First-principles data

r2SCAN+U run on ScZrMoO6 in P42nm, temp. 300 K finished: κL,a = 5.9 W/mK, κL along b = 5.9 W/mK, lattice part of the thermal conductivity along c = 5.5 W/mK